DFT results

With GFN1-xTB (tight binding), we obtain for Ge5Si3 in P3m1 (-0.8% uniaxial strain along [11-20]) an elastic strain energy of 0.525 meV per atom and an applied uniaxial stress (σ > 0 for tension) of -0.873 GPa.